## ScVO₂(SeO₃)₂ (P2₁/c, no. 14), element: Li
hybrid DFT (HSE06) results
mean binding energy of lithium atoms in the host's interstices: 2.76 eV
average lithium insertion voltage: 2.76 V
relative volume change on filling with lithium: 1.4 %
computed Eg after Li filling: 3.38 eV